[r²SCAN] TiFeRuSi (F-43m): ρ = 7.84 g/cm³, formation energy with respect to competing phases = 39 meV atom⁻¹, cohesive energy = 5.79 eV per atom
[r²SCAN] K4ZrTe4 (P2_1/c): V/N = 44.1 Å³ per atom
[r2SCAN+rVV10] SiPF7(201) slab (P2_13): surface energy σ = 0.12 J/m2
[r²SCAN] Li2Ti3Pd2AuIn3(110) slab (I-4m2): surface energy σ = 1.64 J/m2
[Boltzmann equation in r2SCAN] Cd2ZnO3 (Imm2): wave-like tunneling fraction of the lattice thermal conductivity at room temperature from the Boltzmann transport equation with r2SCAN = 2.00 %, κL,max/κL,min at room temperature (r2SCAN, BTE) = 1.36, smallest principal value of the lattice thermal conductivity tensor at room temperature from the Boltzmann transport equation with r²SCAN = 9.08 W/(m K), r2SCAN Boltzmann-equation mean phonon linewidth relative to frequency at room temperature = 1.30 %, mean phonon thermal conductivity at room temperature calculated with the r2SCAN functional = 10.5 W/(m K)
[Boltzmann equation in PET-MAD, on a structure that the potential relaxed and DFT didn't] Ra4Al6O13 (I-43m), temperature: 300: MLIP-BTE fraction of phonon thermal conductivity arising from intermode tunneling at room temperature = 23.87 %, four-phonon scattering fraction for heat-carrying phonons at room temperature (BTE, MLIP) = 6.1 %, phonon mean free path at 50% cumulative lattice thermal conductivity at room temperature (BTE, machine-learning potential) = 7.2 nm, lattice thermal conductivity along the a axis at room temperature from the Boltzmann transport equation with a machine learning interatomic potential = 1.72 W/(m K), bb component of the lattice thermal conductivity tensor at room temperature (BTE with MLIP force constants) = 1.72 W/(m K), lattice thermal conductivity along the c axis at room temperature (BTE, MLIP) = 1.72 W/(m K)
[PBEsol] PaUTi (P-6m2): V/N = 19.0 Å³ per atom
[r²SCAN] CuGa6AsS5 (P31m): E_f = -0.57 eV per atom
[PBEsol] Ni6Pd (R-3): ρph(300 K) along the most conductive axis = 2.45 uOhm cm, mean spin polarisation of the phonon-limited current = 78 %, magnitude of the mean phonon-limited current spin polarization = 78 %, maximum current spin polarization in any direction (electron–phonon scattering only) = 79 %
[HSE06] Cu2ZnSiTe3S (Cm), temperature: 300: component of the lattice thermal conductivity tensor along c at room temperature (DFT-HSE06, BTE) = 5.25 W/(m K)
[r²SCAN] Ba3Ir2O9 (P6_3/mmc) (remark: the magnetic order is undecided): magnetic moment per atom = 0.00 μB per atom
[r²SCAN] HfW2O8(001) slab (C2/m): surface energy σ = 0.18 J/m2
[r2SCAN+rVV10] TaZn2(210) slab (Fd-3m): electron work function = 4.37 eV
[HSE06, of the electrons alone, at long wavelengths] Li2TiO3 (R-3c): optical anisotropy Δn = 0.158, index of refraction = 2.234
[r²SCAN] Sc2NiAl (P4/mmm): bulk modulus B = 94 GPa
[r2SCAN+rVV10] SrCa3Sb4S8F4 (P1): ρ = 3.99 g/cm³, formation energy with respect to competing phases = 1 meV atom⁻¹, cohesive energy = 4.36 eV per atom